Computed values

r²SCAN+rVV10 predicts that a bilayer of H-MoSeTe (Se-Mo-Te from the bottom) sliding from AbA BcB to AbA CaC stacking (registry given bottom first, anions in caps) (remark: not checked against measurements) has an interlayer sliding barrier starting from the AbA CaC configuration of 12.95 meV per unit cell and a peak interlayer shear stress (out of AbA BcB stacking) of 490 MPa.